Calculated properties

PET-OMat-S (machine-learned potential) predicts that HfZr3Ti3In (P-6m2) (1 + 1 superlattice) has an elastic stiffness coefficient c44 of 25.99 GPa, a largest normal-mode wavenumber at the simulation cell's Brillouin-zone center of 194.2 cm⁻¹, a Poisson's ratio (Voigt–Reuss–Hill average) of 0.362, a longitudinal wave speed cL in a polycrystal of 4.276 km s⁻¹, a S-wave velocity of the polycrystalline material of 1.988 km s⁻¹ and a Debye temperature from elastic constants of 242.3 K.
r²SCAN predicts that D022 titanium trialuminide has an atomic volume of 15.6 Å³ per atom.
r²SCAN gives AgSbTe (Pnma) a D(E) averaged from about 0.4 eV below to about 0.4 eV above EF of 0.120 states/eV per atom.
SOGGA11 predicts that WPt2Co (Cmcm) (remark: doubtful: it includes the strain energy of another functional's geometry) has a ΔHf of -0.24 eV per atom.
GW (G0W0 from HSE06) predicts that GeSeS (Pmmn) (4 + 4 superlattice) has a calculated band gap Eg of 1.59 eV.
GGA-PBEsol gives Nb2IrPtSi2 (P2_1/c) (2 + 2 superlattice) a Debye temperature from elastic constants of 429.0 K.
SOGGA predicts that Co4NiPt (Pmn21) (2 + 2 superlattice) has a D(E) averaged from about 0.4 eV below to about 0.4 eV above EF of 1.096 states/eV per atom, a DOS spin polarization near EF of -57.84 % and a largest on-site spin moment of 1.705 μB.
MACE-MPA-0 (machine-learned potential) predicts that Sc4CuAuZnAl (R3m) (1 + 1 superlattice) has an atomic volume of 18.9 Å³ per atom.
r²SCAN predicts that damiaoite (PtIn2) has a K0 of 107 GPa.
r²SCAN predicts that Nb2V2PdIn (Cmmm) (1 + 1 superlattice) has a V–neighbour distance averaged over the 14 closest atoms of 2.950 Å.
MS-PBEl gives CeZrS4 (P4/mmm) (1 + 1 superlattice) an atomic volume of 22.1 Å³ per atom.
r²SCAN predicts that Zr4IrCu (P4/mmm) has a ΔHf of -0.39 eV per atom.